Simulation summary

We ran r²SCAN on Mg16AgZn12 in Cm and found that its DOS(EF) is 0.32 per eV per atom. We ran r²SCAN on CaNi2Al3 in P6/mmm and found that its DOS(EF) is 0.42 per eV per atom. When Ca3La3Ge4 in Amm2 is calculated with r²SCAN, the DOS(EF) is 0.39 per eV per atom. We ran r²SCAN on Zr2TiZnN in P4/mmm and found that its DOS(EF) is 0.41 per eV per atom. We ran r²SCAN on Zr2MnFe3 in P63/mmc and found that its DOS(EF) is 0.38 per eV per atom. When Zr5Ru4Ag in P4/mmm is calculated with r²SCAN, the DOS(EF) is 0.42 per eV per atom. When Ca2RhAgC in P4/mmm is calculated with r²SCAN, the DOS(EF) is 0.33 per eV per atom. We ran r²SCAN on Mg2Pd4CuSb in R-3m and found that its DOS(EF) is 0.32 per eV per atom. When Y4GaGe3 in Pmm2 is calculated with r²SCAN, the DOS(EF) is 0.52 per eV per atom. We ran r²SCAN on Ga5Bi in Cmmm and found that its DOS(EF) is 0.38 per eV per atom. We ran r²SCAN on La2NiPt4Ga3 in P-4m2 and found that its DOS(EF) is 0.51 per eV per atom. When In5Al in Cm is calculated with r²SCAN, the DOS(EF) is 0.43 per eV per atom.